First-principles data

Formula & Space group & System & Method & Remark & Result \\
\hline
wurtzite GaN & P63mc & Rh on Ga's site, net spin 1 μB at charge +1 and 2 μB at charge 0 & HSE06 & such values missed their lab check & emission width at 0 K (electron capture at charge +1) 0.44 eV; emission width at 0 K (hole capture at charge 0) 0.41 eV \\
low quartz (SiO2) & - & Au in an interstitial position, overall spin moment 0 μB when the defect charge is +1, 1 μB when it is 0 & HSE06 & one charge is never the lowest (negative U); such values missed their lab check & emission width at 0 K (hole capture at charge 0) 0.55 eV \\